Calculated properties

| compound | symmetry | system | theory | remark | result |
|---|---|---|---|---|---|
| ordered Mg0.2Cd0.8Se | I-4 | - | BEEF-vdW | - | harmonic mean of the directional hole effective masses 0.261 m_0 |
| Bi2PoSe2 | R3m | two-dimensional (2D) nanosheet, 1 layer | vdW-DF-C09 | - | harmonic mean of the directional hole effective masses 0.484 m_0 |
| ordered Na2Mg0.5Zn0.5Cl2Br2 | Immm | - | rMS-RPBEl | doubtful | harmonic mean of the directional hole effective masses 1.479 m_0 |
| Pb4Cd2O4Br3Cl | P1 | - | r2SCAN+rVV10 | - | harmonic mean of the directional hole effective masses 1.148 m_0; ΔE_mix vs. C2/m Pb2CdO2Cl2 and C2/m Pb2CdO2Br2 1.265 meV per atom |